DFT results

As measured, Cr (Im-3m) has a = 2.885 Å (annealed, X-ray diffraction). Within r²SCAN, α-elemental chromium is found to have an a of 2.819 angstrom.
A (1 0 0) slab of GaInS$_{2}$ (space group Pmn2$_{1}$, no. 31) (5.7 Å film) was studied in GGA-PBEsol, where its E$_{vac}$ − E$_{VBM}$ equals 5.6 eV.
A neutral O vacancy (next to 1 Al and 2 Si) in Ga2Al2SiO8 (space group C2/m) (39-atom cell) was studied in GGA-PBEsol, where its average outward displacement of the defect's nearest neighbors equals -0.057 angstrom and its maximum host-atom displacement equals 0.285 angstrom.
Mg$_{4}$S$_{3}$Te (space group P3m1, no. 156) was studied in r2SCAN0, where its computed width of the largest electronic gap close to E$_{F}$ equals 3.168 eV and its computed energy gap between occupied and unoccupied states equals 3.168 eV.
Experiment gives Co (fcc, Fm-3m) a work function of 5 eV. A (1 1 0) slab of Co (cobalt metal) (space group Fm$\bar{3}$m, no. 225) (6.2 Å film) was studied in GGA-PBE, where its work function equals 4.5 eV.
A neutral W antisite on the Nb site (WNb) in WNbS$_{2}$Te$_{2}$ (space group P3m1, no. 156) (24-atom cell, from the pure elements) was studied in PBE+D3(BJ), where its energy of formation equals 0.9 eV.
Within GGA-PBEsol, a Mg-for-Sb substitution (MgSb) in a sheet of GeBiSbSe$_{4}$ (1 in 4) (remark: doubtful) is found to have a total spin magnetic moment of the cell of 0.340 Bohr magnetons and a largest on-site spin moment of 0.025 Bohr magnetons.
Within r²SCAN, an Al-for-Ge substitution (AlGe) (next to 4 Sn) in SnGe$_{2}$ (space group P3m1, no. 156) (1 in 16) is found to have an electronic DOS in a window of about ±0.4 eV centered on the Fermi energy of 0.126 states/eV per atom.
Within SCAN, the (001) surface of β-TaNO (space group P21/c) (7.6 Å film) (remark: doubtful: it includes the strain energy of another functional's geometry) is found to have a surface energy γ of 1.7 J m⁻².
Experimentally, InSb (F-43m) has a formation enthalpy of -31.13 kJ/mol, or -0.1613 eV/atom (298 K). Within SevenNet-0 (machine-learned potential), zinc-blende indium monoantimonide (space group F$\bar{4}$3m, no. 216) is found to have a heat of formation of -0.1 eV/atom.
Cd$_{2}$SeS (space group P$\bar{4}$m2, no. 115) was studied in r²SCAN, where its Voigt–Reuss–Hill shear modulus equals 16.05 GPa, its isotropic Young's modulus in the Voigt–Reuss–Hill (VRH) scheme equals 43.97 GPa, its mixing enthalpy with respect to F$\bar{4}$3m CdSe and F$\bar{4}$3m CdS equals 5.687 meV atom⁻¹, its ν$_{VRH}$ equals 0.370, its aggregate compressional wave velocity V$_{P}$ equals 3.890 km s⁻¹ and its polycrystalline transverse sound velocity equals 1.770 km s⁻¹.
Hf2NbCN2 (space group I4mm) was studied in GGA-PBEsol, where its computed band-gap energy equals 0.0 eV.
Within GGA-PBEsol, TaVSr$_{2}$O$_{6}$ (space group P4/mmm, no. 123) is found to have a net spin moment of 0.2 Bohr magnetons per atom.
A (1 1 0) slab of B2 cobalt monoaluminide (space group Pm$\bar{3}$m, no. 221) (10.1 Å film) was studied in EAM (force field), where its surface energy γ equals 1.3 J m⁻².
Within DFT-LDA, Tl$_{3}$NSe$_{2}$S (space group Cm, no. 8) (remark: doubtful: it relaxed to a cell whose proportions differ from the given one's by over 8%) is found to have a heat of formation of 0.0 eV/atom.
A (0 1 0) slab of Zn$_{4}$CaSrP$_{4}$ (space group C2/m, no. 12) (8.0 Å film) was studied in r²SCAN, where its E$_{vac}$ − E$_{CBM}$ equals 2.6 eV.
Within GGA-PBE, a 2D form of SnSb$_{2}$Te$_{4}$ (space group R$\bar{3}$m, no. 166) (1 layer) is found to have an E$_{vac}$ − E$_{VBM}$ of 4.9 eV.
Zr$_{2}$As$_{3}$Se (space group P4mm, no. 99) was studied in GGA-PBE, where its a equals 3.814 angstrom and its unit-cell edge length c equals 8.131 angstrom.
Within GGA-PBEsol, MoW$_{3}$Si$_{8}$ (space group Cmmm, no. 65) is found to have a heat of formation of -0.5 eV/atom.
CSi$_{3}$ (space group P$\bar{4}$m2, no. 115) was studied in GGA-PBEsol, where its a equals 3.409 angstrom and its unit-cell edge length c equals 5.006 angstrom.
A (1 0 0) slab of ThCr2Si2-type Zn$_{2}$BaP$_{2}$ (5.9 Å film) was studied in r2SCAN+SOC (remark: doubtful: it includes the strain energy of another functional's geometry), where its surface energy γ equals 1.0 J m⁻².
A (1 1 0) slab of W$_{6}$Ti (space group C2/m, no. 12) (13.0 Å film) was studied in SevenNet-l3i5 (machine-learned potential), where its surface energy γ equals 4.1 J m⁻².
Within GGA-PBEsol, a (0 1 0) slab of PdPtGeSi (space group P2$_{1}$/m, no. 11) (3.6 Å film) is found to have an average distance from each atom to its closest neighbor of 2.404 angstrom, a separation of the film's two opposite outermost atomic planes of 3.000 angstrom and a shortest interatomic contact of 2.364 angstrom.
TiRuO3 (space group R3c) was studied in rev-vdW-DF2+U, where its electron effective mass equals 1.82 m₀.